{"compound": "IrTe2/InSe monolayer contact", "method": "r2SCAN+rVV10", "work function Φ of the contact [eV]": 5.115}